Computed values

Task: estimate the r²SCAN result for orthorhombic CaAg3In3 [Pmmn].
Answer: DOS(E_F) 0.29 per eV per atom